{"formula": "surface reaction C2H5* + O* ⟶ C2H4* + OH* on the Ru(10-11) slab", "xc": "optB88-vdW//rev-vdW-DF2", "remark": "not checked against measurements", "reaction energy (each species adsorbed separately) [eV]": 0.14}